| Crystal | Symmetry | Case | Theory | Remark | Surface energy [J/m2] |
|---|---|---|---|---|---|
| CsFeO2 | Pnma | (201) surface | r2SCAN+U | may be polar | 0.82 |
| BiNiO₃ | R3 | (011̄2) face | r²SCAN | - | 0.78 |
| B₄C | R3̄m | (022̄1) face | r²SCAN | perhaps lowered by a distortion | 0.08 |
| Al₇Te₁₀ | R32 | (101̄0) face | r2SCAN+rVV10 | - | 0.37 |
| Cu₂P | Fm3̄m | (111) face | r2SCAN+rVV10 | - | 1.03 |
| BAsO3 | R3 | (2-1-13) surface | r2SCAN+rVV10 | - | 0.15 |
| MnSn(PO₄)₂ | P2₁/m | (101̄) face | r2SCAN+U | - | 0.70 |
| SrTiSi₄N₇ | P6₃mc | (0001) face | r²SCAN | may be polar | 1.75 |
| LiNi(SO₄)F | P1̄ | (110) face | r2SCAN+U | - | 0.46 |
| CaSiO₃ | C2/c | (110) face | r²SCAN | - | 0.82 |
| Mn₂HgGa | P4/mmm | (111) face | r²SCAN | - | 1.01 |
| Hg4Po3Te | P-43m | (110) surface | r2SCAN+rVV10 | - | 0.24 |
| LuMn₄Si₂ | P4₂/mnm | (100) face | r²SCAN | - | 1.86 |
| SbAs₃Te₆ | P2₁/m | (103̄) face | r2SCAN+rVV10 | - | 0.21 |
| Re3HSe4 | C2/m | (110) surface | r2SCAN+rVV10 | may be polar | 0.43 |
| MnAlO₂ | R3̄m | (011̄8) face | r²SCAN | - | 1.55 |